{"formula": "regular Al-O bond near the interface of Al2O3 on Al0.25Ga0.75N(0001)", "case": "1.6 Å into the amorphous Al2O3 from interface 1, the Ga face, (0001), of Al0.25Ga0.75N against Al2O3, total charge 0, reaction: among the atoms of Al-O + H2O, a step that breaks Ga-O, O-Al, O-Al, Al-O and O-H and forms Ga-O, Al-O, O-H, O-Al, Al-O, Al-O and Al-O", "xc": "HISS", "remark": "one path at one site in one model; not checked against measurements", "energy change from the isolated neutral site and gaseous H2O to the initial state [eV]": 1.42, "relative energy of the final state (zero: separated neutral site and H2O gas molecule) [eV]": 0.82}
{"formula": "near-interface regular Zr–O bond, a-ZrO2 on a-SiO2", "case": "2.1 Å into the amorphous ZrO2 from interface 1, total charge 0, reaction: Zr-O + H2O → Zr-OH + H-O", "xc": "r2SCAN+rVV10", "remark": "one path at one site in one model; the bonds that change differ from those named; an end point may not be fully relaxed; may include a change elsewhere in the stack; not checked against measurements", "energy change from the isolated neutral site and gaseous H2O to the initial state [eV]": -0.85}
{"formula": "O vacancy near the interface of SiO2 on the polar faces of GaN", "case": "6.1 Å into the amorphous SiO2 from interface 1, the Ga face, (0001), of GaN against SiO2, total charge 0, reaction: Si-Si + H2O → Si-OH + H-Si", "xc": "RPBE", "remark": "one path at one site in one model; may include a change elsewhere in the stack; not checked against measurements", "energy change from the isolated neutral site and gaseous H2O to the initial state [eV]": 0.49, "saddle-point energy relative to the neutral site and H2O at infinite separation [eV]": 1.50, "relative energy of the final state (zero: separated neutral site and H2O gas molecule) [eV]": -1.99}
{"formula": "ordinary near-interface As–As bond in Al2O3/GaAs(001) (As-terminated substrate)", "case": "1.0 Å into the GaAs from interface 1, the upper As-terminated (001) face of GaAs against Al2O3, total charge 0, reaction: As-As + H2O → As-OH + H-As", "xc": "r²SCAN", "remark": "one path at one site in one model; an end point may not be fully relaxed; not checked against measurements", "energy change from the isolated neutral site and gaseous H2O to the initial state [eV]": -0.45, "relative energy of the final state (zero: separated neutral site and H2O gas molecule) [eV]": 0.81}
{"formula": "a regular Si-O bond near the interface of monoclinic HfO2(001) on amorphous SiO2", "case": "0.6 Å into the amorphous SiO2 from interface 1, total charge 0, reaction: Si-O + H2O → Si-OH + H-O", "xc": "HISS", "remark": "one path at one site in one model; the bonds that change differ from those named; not checked against measurements", "energy change from the isolated neutral site and gaseous H2O to the initial state [eV]": -0.24, "saddle-point energy relative to the neutral site and H2O at infinite separation [eV]": 1.47, "relative energy of the final state (zero: separated neutral site and H2O gas molecule) [eV]": -0.13}
{"formula": "missing oxygen atom near the interface of o-Hf0.5Zr0.5O2(100) on a-SiO2", "case": "5.0 Å into the amorphous SiO2 from interface 1, total charge 0, reaction: Si-Si + H2O → Si-OH + H-Si", "xc": "r2SCAN+rVV10", "remark": "one path at one site in one model; may include a change elsewhere in the stack; the start differs between HSE06 and r2SCAN; not checked against measurements", "energy change from the isolated neutral site and gaseous H2O to the initial state [eV]": -0.57}
{"formula": "ordinary near-interface As–As bond in Al2O3/In0.5Ga0.5As(001) (As-terminated substrate)", "case": "1.2 Å into the In0.5Ga0.5As from interface 1, the upper As-terminated (001) face of In0.5Ga0.5As against Al2O3, total charge 0, reaction: among the atoms of As-As + H2O, a step that breaks As-Al and O-H and forms As-H", "xc": "RPBE", "remark": "one path at one site in one model; not checked against measurements", "energy change from the isolated neutral site and gaseous H2O to the initial state [eV]": 0.55, "relative energy of the final state (zero: separated neutral site and H2O gas molecule) [eV]": 0.04}